Simulation summary

Task: estimate the r2SCAN-D4//ωB97X-D3(BJ) result for the product complex of the gas-phase reaction WF6 + SiH(NH2)3 → WHF5 + SiF(NH2)3 (singlet; second reactant: a molecular model of a hydride on nitride; surface modeled: silicon nitride) (remark: not checked against measurements).
Answer: enthalpy at 298 K relative to the separated reactants -82.1 kJ/mol

Q: What does rev-vdW-DF2//r2SCAN+rVV10 give for the reaction B2H6(g) → BH3* + BH3(g) (dissociative adsorption) at the two atoms of one dimer (bare Si and bare Si) on otherwise hydrogen-terminated silicon (001)-(2×1) with one antimony atom just below the adsorption site (surface supercell of 2.36 nm²) (remark: not checked against measurements)?
A: The adsorption energy before reaction (negative if bound) is -0.25 eV and the reaction energy (from the separated reactants to the separated products) is 0.90 eV.

Q: What does r2SCAN give for the complex formed by a vacant Zn site and a vacant Zn site in cubic zinc sulphide (ground-state configuration in each charge state) (remark: not checked against measurements)?
A: The lowest principal value of the elastic dipole (positive if it expands the crystal) (charge -2, Fermi level at the valence band top) is -10.0 eV, the middle principal value of the elastic dipole (positive if it expands the crystal) (charge -2, Fermi level at the valence band top) is -3.4 eV and the highest principal value of the elastic dipole (positive if it expands the crystal) (charge -2, Fermi level at the valence band top) is -2.3 eV.

Task: estimate the LDA result for monoclinic P21/c HfO$_2$ with 6.25% cation-site B doping and 1.56% of O sites vacant for charge compensation (stress-free, Hf$_{30}$B$_2$O$_{63}$ SQS supercell, one configuration).
Answer: mean static permittivity (at fixed strain) 16.3, lowest principal static permittivity (at fixed strain) 14.2, middle principal static permittivity (at fixed strain) 16.7 and highest principal static permittivity (at fixed strain) 18.0

Q: What does ωB97X-D3(BJ) give for gaseous Al(NCO)2⁻ (singlet, anion of: bis(isocyanato)aluminium)?
A: The Hirshfeld charge on the Al atom is 0.04 e and the Hirshfeld charge on each isocyanato ligand is -0.52 e.

Task: estimate the r2SCAN+rVV10//rev-vdW-DF2 result for the reaction CH3CCH2* + O* → CH3CCH* + OH* on W(110) (remark: not checked against measurements).
Answer: reaction energy (each species adsorbed separately) -0.16 eV

Task: estimate the optB88-vdW//rev-vdW-DF2 result for NH$_3$(ad) on a Rh(111) slab preloaded with 1.3 acac ligands per nm² (1.57 nm² cell, acac: acetylacetonate) (remark: the same calculation in rev-vdW-DF2 missed its lab check on clean surfaces).
Answer: adsorption energy (negative if bound) -1.30 eV

Task: estimate the LAK on r2SCAN geometries result for an O atom (bonded to 1 In and 2 Ga; 2.70 Å from the defect) at interstitial H (charge -1; as a hydroxyl; nearest metals Ga at 2.5 Å, Ga at 2.5 Å, Ga at 2.8 Å, Ga at 2.9 Å and In at 3.0 Å) in InGaZnO$_4$ in the amorphous state (remark: such values missed their lab check; a learned potential made the glass; metals trap two of the electrons, and in HSE06 such forms are almost never as stable as charge +1; includes a lasting rearrangement of the glass).
Answer: quadrupole coupling C_Q of ¹⁷O 3.21 MHz

Q: What does r2SCAN+rVV10 give for the reaction O-H* + HfCl4 → O-HfCl3* + HCl at a full inhibitor layer of (dimethylamino)trimethylsilane (bound by SiMe3(NMe2) + H* → SiC3H9* + C2H7N; 3.4 per nm²), less one molecule per cell, on amorphous TiO2 with 4.1 OH per nm² (1.46 nm² cell) (remark: one patch of a glass that a learned potential made)?
A: The Bader charge of the reacting H atom at the transition state is 0.46 e, the Bader charge of the reacting Hf atom at the transition state is 2.53 e and the Bader charge of the reacting Cl atom at the transition state is -0.50 e.

Q: What does r2SCAN-D4//ωB97X-D3(BJ) give for the gas-phase dissociative electron attachment e⁻ + BCl3(NMe3) → BCl2(NMe3)⁻ (as loosely held pieces) + Cl (remark: not checked against measurements)?
A: The thermochemical threshold energy at 0 K is 4.85 eV.

Task: estimate the HSE06 on r2SCAN geometries result for a Ga atom (bonded to 4 O; 3.51 Å from the defect) at an O vacancy (charge 0; the missing O was bonded to 4 Zn; nearest metals Zn at 1.7 Å, Zn at 1.8 Å, Zn at 2.0 Å, Zn at 2.1 Å and Zn at 2.8 Å) in amorphous In-Ga-Zn-O (In:Ga:Zn = 1:1:4) (remark: such values missed their lab check; a learned potential made the glass).
Answer: quadrupole coupling C_Q of ⁷¹Ga 17.8 MHz

Task: estimate the optB88-vdW//rev-vdW-DF2 result for the reaction CH3NHCH2CH* → CH3NCH2CH* + H* on Ni/Si-terminated NiSi(111) (remark: not checked against measurements).
Answer: reaction energy (each species adsorbed separately) -0.51 eV

Q: What does PBE0-D3(BJ)//ωB97X-D3(BJ) give for gaseous LaMe (name: methyllanthanum)?
A: The electronic energy of the triplet relative to the singlet is 0.07 eV.

Q: What does binary-encounter-Bethe (BEB) theory on Hartree-Fock orbitals with an ωB97M-V threshold give for gaseous W(OH)4 (name: tetrahydroxotungsten) (remark: not checked against measurements; Hartree-Fock's electronic state may differ from DFT's)?
A: The peak total electron-impact ionization cross section is 12.0 Å² and the electron energy at the peak of the ionization cross section is 88 eV.

Task: estimate the RPBE result for Mo substituting for Si at the coincidence interface of tetragonal MoSi2(110) with N-terminated TiN(111) (one antisite atom per 0.71 nm², matched at 4:9 surface cells, rotated by 0.1°, TiN strained by 0.9% and 0.6%) (remark: the same calculation in r2SCAN missed its lab check; an idealized interface, with no sites tried inside the TiN; the fracture surfaces are metastable).
Answer: Rice-Wang change in the work of separation per antisite atom (negative if embrittling) (antisite atom on the TiN fracture surface) -0.20 eV

Task: estimate the B2GP-PLYP-D3(BJ)//ωB97X-D3(BJ) result for the vapor-phase elimination of atomic I from BBrI to give BBr (remark: not checked against measurements).
Answer: bond dissociation energy at 0 K 2.07 eV

Q: What does PBEsol + non-self-consistent spin-orbit coupling on rescaled r2SCAN geometries give for an unsupported (0001) film with a thickness of 0.85 nm, made of hexagonal ruthenium [P6$_3$/mmc] (d = 4 ML, current parallel to [11$\bar{2}$0], T = 300 K) (remark: not checked against measurements)?
A: The ballistic conductance per width is 19.8 G₀/nm, the ballistic conductance per cross-sectional area is 1.81 ×10¹⁵ S/m², the ratio to the bulk's ballistic conductance per area is 1.24 and the ratio to the bulk's conductivity (at the same constant relaxation time) is 0.984.

Task: estimate the rev-vdW-DF2 result for CH$_3$C(O)NC(ads) on Ni(111).
Answer: net Bader charge on the adsorbate -0.63 e, work function change on adsorption (one adsorbate per 0.85 nm²) -0.64 eV and highest harmonic wavenumber of the adsorbate 3069 cm-1

Task: estimate the PBEsol result for the band of the O-H stretch of OH bonded to Al (5 modes per cell) on hydroxylated (1$\bar{1}$02) surface of α-Al$_2$O$_3$ at OH coverages of 4.1 nm⁻² (terminal) and 4.1 nm⁻² (bridging) (simulation cell of 1.2 nm²) (remark: such values missed their lab check in r2SCAN+rVV10).
Answer: harmonic wavenumber (intensity-weighted mean) 3755 cm-1

Task: estimate the r2SCAN+rVV10 result for a wurtzite-phase Al$_{0.75}$Sc$_{0.25}$N(0001) layer between two chromium (111) contacts held at the same potential (single-domain ordered alloy film of 8 cation planes, less abundant cation in zigzag chains, atomically sharp contacts to bcc chromium strained to the film) (remark: not checked against measurements).
Answer: mean out-of-plane polar cation-anion offset in the bulk 0.55 Å

Q: What does r2SCAN+rVV10 on r2SCAN geometries give for molybdenum interstitial in amorphous Zr$_2$Al$_2$O$_7$ (charge state 0, averaged over the lowest-energy site in each cell) (remark: not checked against measurements; a learned potential made the glass)?
A: The solution energy (against bulk Mo) is 3.48 eV and the solution energy (against a free Mo atom) is -2.51 eV.

Q: What does r2SCAN+rVV10//rev-vdW-DF2 give for atomic F adsorbed on Al-terminated RuAl(100) precovered with 9.3 Al per nm² (1.07 nm² cell) (remark: the same calculation in rev-vdW-DF2 missed its lab check on clean surfaces)?
A: The adsorption energy (negative if bound) is -5.43 eV and the change in adsorption energy from the clean surface (positive if weaker) is 0.29 eV.

Q: What does RPBE//rev-vdW-DF2 give for the H-transfer step from adsorbed CHCHCHCHCH to the Co(0001) surface, CHCHCHCHCH* → CHCHCHCHC* + H* (remark: not checked against measurements)?
A: The reaction energy (each species adsorbed separately) is -0.18 eV.

Task: estimate the HSE06 result for the complex formed by C at an interstitial site and O at an interstitial site in silicon (charge +1, spin 1/2, about Cs symmetry, nucleus: Si with 4 Si at 2.33 to 2.36 Å, 5.15 Å from the atom with the most spin, mean of 2 alike) (remark: sensitive to the k-mesh; the isotropic part lacks core polarization).
Answer: principal ²⁹Si hyperfine value (smallest in size) -10.2 MHz, principal ²⁹Si hyperfine value (middle in size) -10.5 MHz and principal ²⁹Si hyperfine value (largest in size) -16.3 MHz